Simulation summary

According to r2SCAN+rVV10, Cmce Ba5Sb4(001) on I4/mmm OsAl2(001) has a work of separation of 1.11 J/m², a shortest distance across of 2.70 Å and an interface dipole of -1.37 eV.
At the r2SCAN+rVV10 level, NdScO3(001) with a tetragonal MoO2(100) overlayer (remark: this method failed a lab check: work of separation) shows a work of separation of 1.28 J/m².